First-principles data

## PtSe (P4_2/mmc)
HSE06 results
ε_inf: 11.3
refractive index: 3.37
birefringence Δn: 0.676
sub-bandgap reflectance: 0.294
electronic dipole polarizability: 8.01 Å³ per formula unit

## gallium tantalate (Cmmm), electrons as charge carriers
HSE06 + SOC results
maximum PF/τ at 600 K with a Seebeck coefficient of at least 100 μV/K in magnitude: 12 ×10¹⁰ W/(m K² s)

## Sr2TiO3F2 (P4/nmm)
r²SCAN results
static dielectric constant: 17.9

## BiCu6O8 (Fm-3m)
r²SCAN results
remark: without LO-TO splitting
highest phonon wavenumber at q = 0 (without LO–TO splitting): 536 cm^-1

## CaHf(AsO4)2 (I-4m2), at 600 K
r²SCAN results
frequency at 50% cumulative lattice thermal conductivity for 100 nm grains: 81 cm^-1
frequency at 90% cumulative lattice thermal conductivity for 100 nm grains: 275 cm^-1

## AgCd2GaSe4 (Pm), electrons as charge carriers
r2SCAN + SOC results
remark: The undoped crystal's own electrons and holes change the coefficient by 10 μV/K or more up to 10²⁰ per cm³ at 300 K, up to 10²⁰ at 600 K and up to 10²⁰ at 900 K, and the second set's often at heavier doping and lower temperature too. Those values, of which some even have their sign reversed, hang on the gap, and on giving electrons and holes the same relaxation time. r2SCAN usually makes a gap too narrow. HSE06 gives these bands a gap of 0.02 eV
thermopower S with 1e+18 carriers/cm³ at 300 K: 11 μV K⁻¹
thermopower S with 1e+19 carriers/cm³ at 300 K: -10 μV K⁻¹
thermopower S with 1e+20 carriers/cm³ at 300 K: -82 μV K⁻¹

## Ca2Al(SO4)2ClF2·4H2O (I4/m), electrons
HSE06 + SOC results
thermopower S with 1e+18 carriers/cm³ at 600 K: -496 μV K⁻¹
thermopower S with 1e+19 carriers/cm³ at 600 K: -300 μV K⁻¹
thermopower S with 1e+20 carriers/cm³ at 600 K: -126 μV K⁻¹

## In2SnMoO8 (Cmmm)
r²SCAN results
remark: has imaginary modes
ε_inf: 5.36
refractive index: 2.32
birefringence Δn: 0.340
sub-bandgap reflectance: 0.157
electronic dipole polarizability: 20.9 Å³ per formula unit
maximum polar LO phonon wavenumber: 799 cm^-1